DFT results

Calculations on the reaction O-H* + HfCp(OMe)3 → O-Hf(C5H5)(OMe)2* + MeOH (HfCp(OMe)3 = (cyclopentadienyl)trimethoxohafnium) at a full inhibitor layer of aniline (bound by aniline + OH* → C6H6N* + H2O; 4.2 per nm²) on OH-terminated amorphous HfO₂ (6.7 OH nm⁻²) (A = 1.19 nm², P = 10 Pa) with transition-state theory on ωB97M-V//r2SCAN+rVV10 (remark: not checked against measurements; a surface atom is drawn up, over an unknown barrier; an unconfirmed saddle; one patch of a glass that a learned potential made; with estimated vibrations) yield a log10 of the net turnover frequency in s⁻¹ at 150 °C, neglecting competing reactions of -26.3, a log10 of the net turnover frequency in s⁻¹ at 250 °C, neglecting competing reactions of -22.7 and a log10 of the net turnover frequency in s⁻¹ at 350 °C, neglecting competing reactions of -20.2.